DFT results

Al [Fm3̄m], random distribution of interstitial oxygen, N_defects/N_sites = 5.8/100, static ions, directional average by LDA + Kubo-Greenwood on PBEsol geometries (remark: not checked against measurements) -> electrical resistivity in the T → 0 limit 16.2 micro-ohm cm, concentration-normalised residual resistivity of the defects 2.8 μΩ cm per % of sites
amorphous-phase Ru₃₅Si₆₅, rapidly cooled from the melt, vibrations excluded by r²SCAN + Kubo-Greenwood on PBEsol geometries (remark: this method missed its lab check on glasses; the true value may be far higher, owing to localization; such Si-rich glasses come out far too low; a learned potential made the glass) -> residual (temperature-independent) part of the resistivity 673 micro-ohm cm
Al₃Sc [Pm3̄m], random distribution of interstitial hydrogen, 12.0 per 100 host sites, initial site from a DFT search, static lattice, directionally averaged by LDA + Kubo-Greenwood on PBEsol geometries (remark: not checked against measurements; the interstitials may not be on their most stable site; another site could change it twofold or more) -> electrical resistivity in the T → 0 limit 20.7 micro-ohm cm, concentration-normalised residual resistivity of the defects 1.7 μΩ cm per % of sites
IrAl [Pm-3m], antisite disorder, long-range order parameter 0.75, where 1 is ordered and 0 random, atoms at rest, averaged over directions by PBEsol + Kubo-Greenwood (remark: not checked against measurements; spin-orbit coupling, which is left out, would probably raise it; a cell changed shape, which a film might not allow) -> electrical resistivity in the T → 0 limit 217 micro-ohm cm
OsAl [Pm3̄m], antisite mixing between the sublattices, chemical long-range order 0.00 on a scale from 0 for random to 1 for ordered, stationary atoms, mean over directions by LDA + Kubo-Greenwood on PBEsol geometries (remark: not checked against measurements; run without spin, though such a defect may be magnetic; the lattice partly rebuilt itself on relaxing; a cell changed shape, which a film might not allow) -> electrical resistivity in the T → 0 limit 191 micro-ohm cm
Re₂Al [I4/mmm], randomly distributed Re_Al substitutional defects, 19% of Al sites, equivalent to 6.2 per 100 total lattice sites, no thermal vibrations, isotropic average by LDA + Kubo-Greenwood on PBEsol geometries (remark: not checked against measurements) -> electrical resistivity in the T → 0 limit 124 micro-ohm cm, concentration-normalised residual resistivity of the defects 20 μΩ cm per % of sites
Ni₂Al₃ [P3̄m1], randomly distributed Al_Ni substitutional defects, 15% of Ni sites, equivalent to 6.0 per 100 total lattice sites, no thermal vibrations, isotropic average by PBEsol + Kubo-Greenwood (remark: not checked against measurements) -> electrical resistivity in the T → 0 limit 33.5 micro-ohm cm, concentration-normalised residual resistivity of the defects 5.6 μΩ cm per % of sites
TaN [Fm3̄m], randomly distributed Si_Ta substitutional defects, 12% of Ta sites, equivalent to 5.8 per 100 total lattice sites, no thermal vibrations, isotropic average by PBEsol + Kubo-Greenwood (remark: not checked against measurements; the perfect host distorts too; part may come from the host's own distortion; many defects may have changed form on relaxing) -> electrical resistivity in the T → 0 limit 120 micro-ohm cm, concentration-normalised residual resistivity of the defects 21 μΩ cm per % of sites
WSi₂ [I4/mmm], randomly distributed W_Si substitutional defects, 5% of Si sites, equivalent to 3.2 per 100 total lattice sites, no thermal vibrations, isotropic average by PBEsol + Kubo-Greenwood (remark: not checked against measurements; the host has few or slow carriers, so it may be off severalfold; spin-orbit coupling, which is left out, would probably raise it) -> electrical resistivity in the T → 0 limit 276 micro-ohm cm, concentration-normalised residual resistivity of the defects 87 μΩ cm per % of sites
amorphous-phase Ru₈₀C₂₀, rapidly cooled from the melt, vibrations excluded by r²SCAN + Kubo-Greenwood on PBEsol geometries (remark: this method missed its lab check on glasses; not fully relaxed; a learned potential made the glass) -> residual (temperature-independent) part of the resistivity 98.2 micro-ohm cm
amorphous MoSi2, melt-quenched, atoms at rest by LDA + Kubo-Greenwood on PBEsol geometries (remark: the same calculation in r2SCAN missed its lab check on glasses; the true value may be far higher, owing to localization; such Si-rich glasses come out far too low; a learned potential made the glass) -> residual (temperature-independent) part of the resistivity 384 micro-ohm cm
Zr₂Si [I4/mcm], random distribution of silicon vacancies, 19% of Si sites, equivalent to 6.2 per 100 total lattice sites, no thermal vibrations, isotropic average by r²SCAN + Kubo-Greenwood on PBEsol geometries (remark: not checked against measurements) -> electrical resistivity in the T → 0 limit 99.3 micro-ohm cm, concentration-normalised residual resistivity of the defects 16 μΩ cm per % of sites
TiSi2 [Cmcm], randomly placed Si atoms on Ti sites, 12.1 per 100 lattice sites, or 36% of the Ti sites, atoms at rest, averaged over directions by LDA + Kubo-Greenwood on PBEsol geometries (remark: not checked against measurements; the lattice partly rebuilt itself on relaxing; not fully relaxed) -> electrical resistivity in the T → 0 limit 144 micro-ohm cm, concentration-normalised residual resistivity of the defects 12 μΩ cm per % of sites
NiSi [Pnma], random distribution of nickel vacancies, 12% of Ni sites, equivalent to 6.2 per 100 total lattice sites, no thermal vibrations, isotropic average by PBEsol + Kubo-Greenwood (remark: not checked against measurements; a cell changed shape, which a film might not allow) -> electrical resistivity in the T → 0 limit 57.1 micro-ohm cm, concentration-normalised residual resistivity of the defects 9.1 μΩ cm per % of sites
RuAl [Pm-3m], randomly placed Cl atoms on Ru sites, 11.8 per 100 lattice sites, or 24% of the Ru sites, atoms at rest, averaged over directions by r²SCAN + Kubo-Greenwood on PBEsol geometries (remark: not checked against measurements; the true value may be far higher, owing to localization; the lattice partly rebuilt itself on relaxing) -> electrical resistivity in the T → 0 limit 322 micro-ohm cm, concentration-normalised residual resistivity of the defects 27 μΩ cm per % of sites
CuAl [C2/m], antisite mixing between the sublattices, chemical long-range order 0.90 on a scale from 0 for random to 1 for ordered, stationary atoms, mean over directions by LDA + Kubo-Greenwood on PBEsol geometries (remark: not checked against measurements; over 15% unsure, as the sampled cells differ) -> electrical resistivity in the T → 0 limit 10.9 micro-ohm cm